How well do first-principles methods describe Cr8O21 (P-1)?

Formation energy. Experiment gives -4743.6 kJ/mol, or -1.6953 eV/atom (formation enthalpy, 298 K) and -4677.7 kJ/mol, or -1.6718 eV/atom (formation enthalpy, 298 K). Calculations give -1.688 eV/atom with r²SCAN+U, -1.833 eV/atom with DFT (r2SCAN) and -1.493 eV/atom with hybrid DFT (HSE06).